A tellurium substitutional on bismuth in trirutile-type Bi2MgO6 (1 of 8 replaced) was studied in DFT (r2SCAN), where its computed E_LUMO − E_HOMO equals 0.000 eV. A neutral manganese vacancy defect (site 1 of 2) in rhombohedral Mn2O6SnZn in R3 (40-atom host supercell) was studied in hybrid DFT (HSE06), where its computed E_LUMO − E_HOMO equals 0.000 eV, its net magnetic moment of the simulation cell (spin only) equals 25 Bohr magnetons and its largest on-site spin moment equals 4.209 Bohr magnetons. A bismuth substitutional on germanium in orthorhombic copper germanate in Pmma (12.5% Bi doping) was studied in evGW@r2SCAN (remark: not the ground state), where its computed E_LUMO − E_HOMO equals 2.075 eV. Within WC, a neutral Sn interstitial in CdSnCl6 in R-3 (32-atom cell) is found to have a computed E_LUMO − E_HOMO of 0.917 eV.